{"compound": "clean NiSi(010) (Pnma setting, b the shortest axis)", "system": "surface Si atom (bonded to 4 Ni and Si, and to Si of the adsorbate; 0.1 Å above the adsorbate-free surface's top heavy atom) beside intact adsorbed SiH2Cl2, coverage 0.89 per nm²", "method": "r²SCAN+rVV10", "remark": "the thin slab distorts; the surface is metastable, as it has a lower form; at best metastable, as a reacted form is lower", "distance from Si to its nearest bonded Ni neighbour [Å]": 2.28, "longest Si–Ni bond length [Å]": 2.45, "r(Si-Si) [Å]": 2.49, "d(Si–Si) to the adsorbate [Å]": 2.38}